Computed values

Formula; Symmetry; System; Method; Calculated band gap [eV]; measured
B4 MgSe; -; -; HSE06 hybrid DFT; 3.68; MgSe (zinc blende, F-43m): band gap 4.05 eV (300 K)
Ba3Lu2O6; I4/mmm, tetragonal; -; HSE06 hybrid DFT; 3.87; -
CuIn12V3O28; Imm2, orthorhombic; -; HSE06 hybrid DFT; 1.22; -
Mn6CoRu; Cmmm, orthorhombic; -; r2SCAN meta-GGA; 0.00; -
Li2UO4; Pnma, orthorhombic; -; HSE06 hybrid DFT; 3.97; -
Ag2ZnSnS4; I-42m, tetragonal; -; HSE06 hybrid DFT; 1.36; -
Bi7Ru16SbO48; P-31m, trigonal; -; r2SCAN meta-GGA; 0.00; -
Sb4(BO4)(PO4)(SO4)2; Cm, monoclinic; nonmagnetic calculation; vdW-DF-cx; 2.51; -
Na2Sn4O9; P-3c1, trigonal; -; an optimally tuned hybrid with spin-orbit coupling; 4.28; -
Ag2MgGeTe4; I-4; -; evGW0; 1.31; -
Ra3Sc4O9; R-3m, rhombohedral; -; HSE06 hybrid DFT; 5.12; -
Ba3Sb2O6; P-1, triclinic; start: HSE06; G0W0 from HSE06 with spin-orbit coupling; 4.96; -
CuNiV4O12; C2, monoclinic; -; HSE06 hybrid DFT; 3.37; -
Hf2Zr2O; C2/m, monoclinic; -; r2SCAN meta-GGA; 0.00; -
Hf3C2O; C2/m, monoclinic; -; DFT (PBEsol); 0.00; -
Na2ZnF4; Pbam, orthorhombic; -; HSE06 hybrid DFT; 6.87; -